Calculated properties

We ran r2SCAN on monoclinic Ti₂CoIrAs₂ (titanium cobalt iridium arsenide) (space group Pm, No. 6) and found that its mean atomic volume is 15.8 Å³ per atom.
When Rb3CaMg2F9 (space group P-3m1) is calculated with r2SCAN, the energy separation between the two highest valence bands is 0.00 eV.